DFT results

With r2SCAN+rVV10, we obtain for the reaction O-H* + (O)2Hf(NEtMe)2* → (O)3Hf(NEtMe)* + HNEtMe (later ligand exchange; following O-H* + Hf(NEtMe)4 → O-Hf(NEtMe)3* + HNEtMe and then O-H* + O-Hf(NEtMe)3* → (O)2Hf(NEtMe)2* + HNEtMe; the grafted Hf is bonded to two O and one OH of the surface) on hydroxylated alpha-Al2O3 (0001) surface with 15.3 bridging OH groups per square nanometre (1.37 nm² simulation cell) a transition-state Bader charge of the reacting O atom of -1.51 e, a transition-state Bader charge of the reacting H atom of 0.57 e, a transition-state Bader charge of the reacting Hf atom of 2.59 e and a transition-state Bader charge of the reacting N atom of -1.25 e.
With DFT-r2SCAN, we obtain for an O vacancy occupied by a single H atom in amorphous In-Ga-Zn-O (In:Ga:Zn = 4:2:3) (q = -1, d(H–Ga) = 1.73 Å, d(H–Zn) = 1.75 Å, d_min(H···O) = 2.50 Å) (remark: a learned potential made the glass; this method's wavenumbers just missed their lab check) a harmonic ν_max of H of 1383 1/cm and a H Bader charge of -0.50 e.
Calculations on gaseous MoO2F2 (10 Pa in 100 Pa of N2) with unimolecular rate theory on CCSD(T)//PBE0-D3(BJ) (remark: the same calculation in ωB97M-V missed its lab check on main-group rates) yield a log10 of an upper bound on the summed rates of all one-step unimolecular decomposition channels in s⁻¹ at 100 °C of -57.7, a log10 of an upper bound on the summed rates of all one-step unimolecular decomposition channels in s⁻¹ at 200 °C of -42.1, a log10 of an upper bound on the summed rates of all one-step unimolecular decomposition channels in s⁻¹ at 300 °C of -32.1 and a log10 of an upper bound on the summed rates of all one-step unimolecular decomposition channels in s⁻¹ at 400 °C of -25.1.
With a collision-limit estimate on CCSD(T)//PBE0-D3(BJ), we obtain for the gas-phase reaction Ta(vinyl)Cl4 → TaCl4 + vinyl (remark: not checked against measurements) a log10 k∞ (s⁻¹), upper bound, 200 °C of -10.1, a log10 k∞ (s⁻¹), upper bound, 300 °C of -5.1 and a log10 k∞ (s⁻¹), upper bound, 400 °C of -1.6.
With RPBE//rev-vdW-DF2, we obtain for a layer of Me-amd* on Ni(111) (1.32 nm² cell, Me-amd: N,N'-dimethylacetamidinate) (remark: not checked against measurements; a forced packing, past saturation) a mean energy of formation per adspecies at a surface density of 4.5 nm⁻², relative to CH4(g), NH3(g) and H2(g) of 7.41 eV.
With HISS + one-dimensional multiphonon theory with HSE06 coupling, we obtain for the complex formed by Zn on the Ga site and a H interstitial in InGaZnO4 [#10] (cation-ordered structure, total magnetic moment 1 μB for q = +1 and 0 μB for q = 0) (remark: from an extrapolated curve; near or past the s-wave limit, so it only shows fast capture; such values missed their lab check badly, and real capture can be far faster) a direct MPE hole capture cross section at 300 K (initial charge 0) of 1.1e-14 cm².
With transition-state theory on ωB97M-V//r2SCAN+rVV10, we obtain for tetrakis(dimethylamido)zirconium adsorbed on hydroxylated monoclinic ZrO2(-111), with 4.5 bridging OH per nm² (1.33 nm² cell, gas at 10 Pa) (remark: not checked against measurements; includes a rearrangement of the surface) a log₁₀ of the equilibrium fractional surface coverage of the undissociated molecule at 250 °C, reactions excluded of 0.0.
With DFT-HSE06, we obtain for a Ge dopant on a N site in wurtzite GaN [#186] (total magnetic moment 1 μB for q = +4 and 2 μB for q = +3, metastable configuration at q = +4) (remark: it has rearranged away from the named sites; one charge is never the lowest (negative U); the same atoms are lower as another defect; the spin is unsure; a lower electronic state was found; one vibration describes it poorly; such barriers missed their lab check, and real ones can be far lower) a classical hole trapping barrier from configuration-coordinate potential energy curves, defect charge +3 before capture of 0.19 eV.
Calculations on the abstraction reaction SiH3N(CH3)2 + OH → SiH2N(CH3)2 + H2O in the gas phase with PBE0-D3(BJ)//ωB97X-D3(BJ) yield an enthalpy change of the reaction at 298 K of -125.9 kJ/mol.
Calculations on CH3C(C)CH(ads) on O-precovered Ru(0001) with an O areal density of 9.8 × 10^14 cm⁻² (periodic surface cell of 1.02 square nanometres) with rev-vdW-DF2 (remark: this method missed its lab check on clean surfaces) yield a formation energy relative to CH4(g) and H2(g) of 3.85 eV and a change in adsorption energy relative to the clean surface (positive = weaker binding) of 0.95 eV.
Calculations on Zr on Ca's site in CaF2 [Fm-3m] with DFT-r2SCAN yield a Bader charge on Zr for defect charge state q = +2 of 2.93 e, a Bader charge on Zr for defect charge state q = +1 of 2.36 e and a Bader charge on Zr for defect charge state q = 0 of 1.74 e.
With PBEsol ΔSCF on r2SCAN+rVV10 geometries, we obtain for a Si atom (in SiH2; bonded to 2 H, and to 2 Si and Ti of the surface) of reacted SiH2I2 (split into SiH2 (on Si and Ti) and 2 × I (on Ti)) on clean C54-TiSi2(001) (adsorbed at an areal density of 0.64/nm²) (remark: its lab check passed, but had no case like this; the thin slab distorts; the surface is metastable, as it has a lower form; other products may be lower) a Si 2p3/2 binding energy (referenced to the Fermi level, calibrated to one measured line) of 99.52 eV and a XPS chemical shift of Si 2p3/2 from the substrate component of 0.36 eV.
Calculations on the reaction IrCp(CO)2(g) + AlI3(g) + 1/2 H2(g) → IrAl(s) + CpH(g) + 2 CO(g) + 3/2 I2(g) with rev-vdW-DF2 (remark: this method missed its lab check, putting depositions too far uphill) yield a ΔE_rxn (electronic) of 2.06 eV, a Gibbs reaction energy at 200 °C, all gases at 1 bar each of 0.75 eV, a Gibbs reaction energy at 300 °C, all gases at 1 bar each of 0.49 eV and a Gibbs reaction energy at 400 °C, all gases at 1 bar each of 0.24 eV.
Calculations on MoO2Br2(ads) on B-precovered Mo(110) with an B areal density of 23.2 × 10^14 cm⁻² (periodic surface cell of 1.12 square nanometres) with rev-vdW-DF2 (remark: this method missed its lab check on clean surfaces; it may split as it lands; it binds differently on the clean surface) yield a change in adsorption energy relative to the clean surface (positive = weaker binding) of 4.91 eV.
Calculations on the vapor-phase conversion of Rh(CH2CHCH2)(CO)2 and Zn(C2H5)2 into Rh(C2H5)(CO)2 and Zn(CH2CHCH2)(C2H5) by exchange of ligands with ωB97X-D3(BJ) yield a new Rh–C bond length in the first product of 2.05 Å, a MBO(Rh–C) for the new bond in the first product of 0.75, a Hirshfeld partial charge on the Rh atom of the first product of 0.14 e, an interatomic distance R(Zn-C) of the newly created bond in the second product of 1.96 Å, a BO_Mayer(Zn–C) of the new bond in product 2 of 1.02 and a net charge on Zn in the second product from Hirshfeld population analysis of 0.49 e.
With DFT-r2SCAN, we obtain for an isolated [001] nanowire with a diameter of 1.28 nm, made of MoSi2 [#139] (75-atom Mo25Si50 repeat unit) (remark: not checked against measurements; magnetic here, unlike the bulk, perhaps spuriously) an excess energy with respect to bulk at 0 K of 0.627 eV per atom and an excess energy normalized by the nominal surface area at 0 K of 2.40 J/m².
Calculations on the initial uptake of tetrakis(dimethylamido)hafnium after the inhibitor N,N-dimethylaniline (100 Pa; a layer with a one-molecule gap in each cell wherever it stays) on clean W(110) vs. a-Si3N4 bearing 4.3 NH2/nm² and 4.3 NH/nm² (precursor pressure of 10 Pa) with transition-state theory on optB88-vdW//r2SCAN+rVV10 (no better than guessing on published processes) (remark: r2SCAN+rVV10 missed its lab check on sticking probabilities; first steps on ideal surfaces, not a film's selectivity; one patch of a glass that a learned potential made; the slab has a lower form; this approach missed its lab check on selectivity; uptake on W(110) is rough) yield an orders of magnitude by which uptake on W(110) is faster than on Si3N4 at 150 °C of -5.0, an orders of magnitude by which uptake on W(110) is faster than on Si3N4 at 250 °C of -4.4 and an orders of magnitude by which uptake on W(110) is faster than on Si3N4 at 350 °C of -3.7.
With r2SCAN+rVV10//rev-vdW-DF2, we obtain for the dissociation of adsorbed SiH2N(CH3)2 into adsorbed SiHN(CH3)2 and H on W(110) (remark: the same calculation in rev-vdW-DF2 missed its lab check) an ETS − EIS, with the adsorbed reactant as initial state of 0.08 eV.
Calculations on interstitial O2 in amorphous In-Zn-O (In:Zn = 1:3) (at a site beside a void where it rests at charge 0 as a triplet O2 molecule, with O bonded to Zn at 2.36 Å, and O bonded to Zn at 2.31 Å) with DD-PBE0 (remark: a learned potential made the glass; not checked against measurements, and a related check on crystals missed; one site in one model; includes a lasting rearrangement of the glass) yield an effective electron–electron correlation energy U of 0.45 eV.
With LAK on r2SCAN geometries, we obtain for a Zn atom (bonded to 4 O; 3.54 Å from the defect) at interstitial H (charge -1; as H on metal; nearest metals In at 1.8 Å, In at 2.0 Å, In at 2.9 Å, In at 2.9 Å and In at 3.0 Å) in amorphous In-Zn-O with In:Zn = 1:1 (remark: such values missed their lab check; a learned potential made the glass; usually not the lowest form at this charge; the sign means little, as η is near 1) a ⁶⁷Zn NQCC (C_Q) of 14.9 MHz.
With scalar-relativistic ωB97M-V, we obtain for a single gas-phase pair of neutral Xe and W atoms (pair energy minus the sum of the isolated-atom energies, lowest state found) (remark: not checked against measurements; lacks spin-orbit coupling, which matters here) an interatomic potential at 1.2 Å of 141.7 eV, an interatomic potential at 1.3 Å of 96.96 eV, an interatomic potential at 1.4 Å of 66.20 eV, an interatomic potential at 1.5 Å of 44.86 eV, an interatomic potential at 1.6 Å of 30.39 eV and an interatomic potential at 1.8 Å of 13.93 eV.
With optB88-vdW//r2SCAN+rVV10, we obtain for the reaction N-H* + MoO2Cl2 → N-MoO2Cl* + HCl at a full inhibitor layer of butylamine (bound by BuNH2 → C4H11N*; 1.7 per nm²), less one molecule per cell, on a-Si3N4 with 4.3 NH2/nm² and 4.3 NH/nm² (1.16 nm² periodic slab model) (remark: not checked against measurements; from a constrained structure, not a true saddle; its edge-sharing tetrahedra may be unusually reactive; one patch of a glass that a learned potential made; the products lie above the transition state; the slab has a lower form) an apparent barrier (transition state vs. separated reactants) of -1.11 eV.
With DFT-r2SCAN, we obtain for InP [F-43m] (under a constant hydrostatic tension of 2 GPa, in tension along [111], other stresses relaxed, stress and strain counted from the hydrostatic state) an enthalpy change ΔH at a tensile strain of 1% of 0.9 meV/atom, an enthalpy change ΔH at a tensile strain of 2.5% of 5.4 meV/atom, an enthalpy change ΔH at a tensile strain of 5% of 21.2 meV/atom, an enthalpy change ΔH at a tensile strain of 7.5% of 46.1 meV/atom, an enthalpy change ΔH at a tensile strain of 10% of 78.6 meV/atom and an enthalpy change ΔH at a tensile strain of 12.5% of 116.6 meV/atom.
Calculations on a TiN(001)/a-Ta2O5/TiN(001) stack with 5.2 additional O atoms per nm² (heterointerface 2) with DFT-r2SCAN (remark: one small model of the interface; the same calculation in HSE06 failed its lab check) yield an n-type Schottky barrier height (metal Fermi level to oxide CBM) of 1.66 eV.
Calculations on Al(acac)I adsorbed on Al/Sc-terminated Al3Sc(111) (acac: acetylacetonate) with rev-vdW-DF2 (remark: this method missed its lab check; some starts fell apart, so it may be short-lived) yield an E_form (ref. Al(s), CH4(g), H2O(g), HI(g), H2(g)) of 0.97 eV.
Calculations on an adlayer of NO on Rh(111) (1.01 nm² cell) with rev-vdW-DF2 yield an adsorption energy per adsorbate averaged over the adlayer, 12.9 per square nanometre, negative if bound of -2.25 eV and an adsorption energy per adsorbate averaged over the adlayer, 15.9 per square nanometre, negative if bound of -1.89 eV.
With ωB97M-V/C-PCM//B3LYP-D4, we obtain for the water-induced splitting of the Si–N linkage of Si(NH2)2F-NH2 (a molecular model of silicon nitride) in aqueous media (3 additional explicit water molecules, pure water, associative mechanism) (remark: this method missed its lab check; ωB97M-V's Si-N barriers are far below those from measured etch rates) a maximum Gibbs energy rise from the reactants or any minimum to a later transition state at 25 °C of 71.3 kJ/mol and a decadic logarithm of the Eyring–Polanyi rate per bond in s⁻¹ at 25 °C in neat water of 0.3.
With DFT (LDA), we obtain for t-HfO2 (space group P42/nmc) co-doped with 12.5% Y and 6.25% Ce on cation sites plus 3.12% compensating V_O per O site (0 GPa, Hf26Y4Ce2O62 quasirandom supercell, single configuration) (remark: the same calculation in r2SCAN+rVV10 missed its lab check; the polar phase is strongly distorted; the tetragonal cell is distorted, and is tetragonal only on average) an energy relative to the polar orthorhombic Pca2_1 phase of -7.4 meV per formula unit.
Calculations on LiIrGa2 [Fm-3m] with DFT-r2SCAN (remark: not checked against measurements) yield a Li s-orbital share of the PDOS at EF of 1 %, a Li-p fraction of the projected DOS at the Fermi energy of 1 %, an Ir s-orbital share of the PDOS at EF of 2 %, an Ir-p fraction of the projected DOS at the Fermi energy of 3 %, an Ir-d fraction of the projected DOS at the Fermi energy of 36 % and a Ga s-orbital share of the PDOS at EF of 7 %.
Calculations on monoclinic (P21/c) HfO2 with Be on 3.12% of the cation sites and compensating vacancies on 1.56% of the O sites (stress-free, one quasi-random Hf31BeO63 cell) with r2SCAN+rVV10 yield an average clamped static dielectric constant of 16.9, a lowest principal clamped static permittivity ε^S of 14.1, a middle eigenvalue of the static dielectric tensor at fixed strain of 17.9 and a highest principal static k value at fixed strain of 18.9.
With rev-vdW-DF2//r2SCAN+rVV10, we obtain for the reaction Si* + F* + Si(CH3)3(OCH3)(g) → Si(OCH3)* + SiF(CH3)3(g) at a top Si atom (originally bonded to 3 O and 1 F) on a-SiO2 surface, F surface density 4.1 nm⁻² (in-plane supercell area: 1.45 nm2) (remark: not checked against measurements; one patch of a glass that a learned potential made) a reaction energy of the ligand's uptake of -0.23 eV.
With HSE06 ΔSCF on r2SCAN+rVV10 geometries, we obtain for an O atom (in C2H4O2; bonded to H and C) of reacted acetic acid (inserted into a surface Si-Si bond) on Si(100)-(2×1), with one OH and one H on each dimer, and every OH on the same side of the row (coverage 0.85 per nm²) (remark: not checked against measurements; other products may be lower) an O 1s binding energy shift relative to O bonded to H and C in gas-phase AcOH of -2.76 eV.